Formula & Space group & Method & Remark & Result \\
\hline
trigonal SrAlGeF & P3m1 & r2SCAN meta-GGA & - & ρ 4.14 g cm⁻³; formation energy ΔE$_{cp}$ relative to the most competing phases 119 meV per atom; atomization energy per atom 4.31 eV/atom \\
trigonal Pb$_{3}$Zn$_{3}$WO$_{6}$(PO$_{4}$)$_{2}$ & P321 & r2SCAN meta-GGA & - & clamped-ion permittivity ε$_{∞}$ computed with the r2SCAN functional 4.06 \\
hexagonal YPdIn & P$\bar{6}$2m & r2SCAN meta-GGA & - & formation energy from the elements -0.90 eV/atom \\
Pr2NiCoO6 & R-3 & r2SCAN meta-GGA & 4f moments left out & total magnetic moment per atom 0.30 μ_B/atom \\